An In atom (bonded to 5 O; 3.03 Å from the defect) at an O vacancy holding two H (charge 0; as two H on metals; the missing O was bonded to 3 In and 1 Ga; nearest metals Ga at 1.8 Å, In at 2.3 Å, In at 2.4 Å, In at 2.5 Å and In at 3.6 Å) in amorphous 10:1:1 indium-gallium-zinc oxide was studied in r²SCAN (remark: such values missed their lab check, which had only other elements; a learned potential made the glass; includes a lasting rearrangement of the glass), where its ¹¹⁵In quadrupolar coupling constant C_Q equals 200 MHz and its quadrupolar asymmetry equals 0.85.